Bis(cyclopentadienyl)ruthenium adsorbed on a full inhibitor layer of 3-hexyne (bound by hexyne → C6H9* + ½ H2; 2.7 per nm²), less one molecule per cell, on Cu(111) (clean surface) (simulation cell cross-section 1.48 nm²) was studied in r²SCAN+rVV10, where its shortest distance from the molecule's H to the surface's Cu equals 2.72 Å, its height of the precursor's Ru above the undisturbed layer's top heavy atom equals 1.1 Å and its net Bader charge of the adsorbed molecule equals -0.04 e.
Within r²SCAN+rVV10, (1,3-cyclohexadiene)(p-cymene)ruthenium adsorbed on Cu2O(100) with 5.6 bridging OH/nm² (model of native copper oxide) (simulation cell cross-section 1.43 nm²) (remark: crowded by its periodic images) is found to have a shortest distance from the molecule's H to the surface's Cu of 2.42 Å and a net Bader charge of the adsorbed molecule of 0.00 e.